[r²SCAN] amorphous In-Zn-O with In:Zn = 2:1, In atom (bonded to 5 O; 3.41 Å from the defect) at an O vacancy with one H 2.7 Å away (charge -1; as H on metal; the missing O was bonded to 3 In and 1 Zn; the metals nearest to the vacant site are In at 1.5 Å, In at 2.1 Å, Zn at 2.2 Å, In at 2.4 Å and In at 3.7 Å) (remark: such values missed their lab check, which had only other elements; a learned potential made the glass; it may ionize in a larger cell; metals trap two of the electrons, and in HSE06 such forms are almost never as stable as charge +1): C_Q(¹¹⁵In) = -122 MHz, asymmetry ηQ of the quadrupole coupling tensor = 0.62